First-principles data

Task: estimate the r2SCAN result for a Ga atom (bonded to 4 O; 3.59 Å from the defect) at interstitial H (charge -1; as a hydroxyl; nearest metals Zn at 2.4 Å, Ga at 2.5 Å, In at 2.5 Å, In at 3.0 Å and Ga at 3.2 Å) in a-InGaZnO (In:Ga:Zn = 2:2:1) (remark: not checked against measurements; a learned potential made the glass; it may ionize in a larger cell; metals trap two of the electrons, and in HSE06 such forms are almost never as stable as charge +1; without the cell's charged background, about 0.2 eV higher per unit of positive charge; with the core hole its sign may differ).
Answer: Ga 1s BE shift (initial state only) vs. mean Ga BE of the defect-free film -0.16 eV and Ga 1s binding energy shift in the initial-state approximation, relative to the same atom without the defect 0.00 eV

Q: What does HSE06 give for a nearest-neighbor B_{Si}–Va_{C} pair in 4H-carborundum (in its lowest form at each charge) (remark: not checked against measurements)?
A: The relaxation volume at charge +1, Fermi level at the top of the valence band is -6.7 Å3, the relaxation volume in charge state +1 with the Fermi level at the conduction band minimum is -6.3 Å3, the strain derivative of the defect formation energy, dE_f/dε, for biaxial tension in the (001) plane, q = +1, E_F at the VBM is 284 meV/% and the linear coefficient of E_f(ε) for uniaxial stress in the [100] direction, ε > 0 in tension, charge state +1, ε_F at the VBM is 112 meV/%.

Q: What does rev-vdW-DF2 give for the reaction Ni(CH2CHCH2)(Cp)* → Ni(CH2CHCH)(Cp)* + H* on Ni-terminated δ-Ni2Si(100) (axes b < a < c) (remark: this method puts whole depositions too far uphill)?
A: The surface reaction energy ΔE, each adsorbate in its own cell is 0.17 eV.

Q: What does r2SCAN give for an In atom (bonded to 4 O and 1 H; to 5 O without the defect; 1.87 Å from the defect) at an O vacancy holding one H (charge -1; as H on metal; the missing O was bonded to 4 In; nearest metals In at 1.9 Å, In at 2.0 Å, In at 2.3 Å, In at 2.3 Å and Ga at 3.5 Å) in a-InGaZnO (In:Ga:Zn = 3:1:2) (remark: not checked against measurements; a learned potential made the glass; metals trap two of the electrons, and in HSE06 such forms are almost never as stable as charge +1; without the cell's charged background, about 0.2 eV higher per unit of positive charge; with the core hole its sign may differ)?
A: The In 1s BE shift (initial state only) vs. mean In BE of the defect-free film is 0.14 eV and the In 1s binding energy shift in the initial-state approximation, relative to the same atom without the defect is 0.35 eV.

Q: What does r²SCAN+rVV10 give for an N atom (in a molecule with no bond to the surface; bonded to H, C and Si) of intact adsorbed SiH2(NHtBu)2 on amorphous SiO2 with 4.1 OH per nm² (coverage 0.69 per nm²) (remark: one small patch, and a learned potential made the glass; the surface is metastable, as it has a lower form)?
A: The length of the N–H bond is 1.01 angstrom, the length of the N–C bond is 1.48 angstrom, the length of the N–Si bond is 1.71 angstrom and the vertical distance above the highest heavy atom of the adsorbate-free surface is 0.4 angstrom.

Task: estimate the r²SCAN+rVV10 result for SF6 on O-terminated TiN(111), with a full O layer occupying the next N layer's sites (coverage 1.08 per nm², intact) (remark: not checked against measurements; an idealized termination; at best metastable, as a reacted form is lower in r2SCAN+rVV10).
Answer: adsorption energy, defined as E(adsorbate/surface) − E(surface) − E(free adsorbate) -0.27 eV

Q: What does r²SCAN on HSE06 geometries give for Cu_{Hf} in monoclinic hafnium dioxide (space group P21/c, #14) (charge -1, spin 1, about C1 symmetry, nucleus: Cu with 6 O at 1.92 to 2.31 Å, part of the defect and with the most spin) (remark: not checked against measurements; the ground state is unsure)?
A: The copper-63 quadrupolar coupling constant is -5.81 MHz.

Task: estimate the r2SCAN result for a nearest-neighbor N_{Si}–Se_{Si} pair in elemental silicon (Si) (charge +1, C3v symmetry).
Answer: average N–Si bond length (3 bonds of the defect N, 64-site supercell) 1.840 angstrom and total magnetic moment (spin contribution) 0 μB